According to DFT (r2SCAN), UPt2Ge2 (P4/nmm) (remark: doubtful: it includes the strain energy of another functional's geometry) has a heat of formation of -0.71 eV/atom.
At the RPA@r²SCAN level, BaVAsO₆ (No. 149) shows a heat of formation of -2.29 eV/atom.
At the DFT (PBEsol) level, Hg₅Al₂ (No. 15) shows a heat of formation of 0.04 eV/atom.
At the SOGGA level, La₃IrCuNiAl₃ (No. 189) shows a heat of formation of -0.53 eV/atom.